Calculated properties

HfZr3Se8 (P1) was studied in DFT-PBE, where its volume equals 24 Å³/atom.
Nb4S5Se3 (P3m1) was studied in rev-vdW-DF2, where its volume equals 20 Å³/atom.
Within MACE-MPA-0 (machine-learned potential), Sn₃Mg₂O₈ (No. 12) is found to have a volume of 13 Å³/atom.
CSi3O8 (C2/m) was studied in SevenNet-l3i5 (machine-learned potential) (remark: doubtful: it relaxed to a cell whose proportions differ from the given one's by over 8%), where its volume equals 8 Å³/atom.